PBE+D3(BJ) predicts that WMo3S6Se2 (Pmm2, orthorhombic) (+2.4% shear deformation between [100] and [001]) has an energy relative to the unstrained structure of 2.781 meV atom⁻¹ and a τ_shear of 2.069 GPa.
GGA-PBE predicts that HfTi2NbN4 (P2/m, monoclinic) (+0.75% shear deformation between [100] and [010]) has a DOS within ~0.2 eV of E_F of 0.436 states/eV per atom, an energy relative to the unstrained structure of 0.297 meV atom⁻¹ and a τ_shear of 1.233 GPa.
SCAN gives PdSe (P42/m, tetragonal) (remark: doubtful: it includes the strain energy of another functional's geometry) a formation enthalpy of -0.39 eV/atom.
vdW-DF-C09 gives a nanosheet of VOCl (in-plane strain: -1%, biaxial) a work function Φ of 5.21 eV.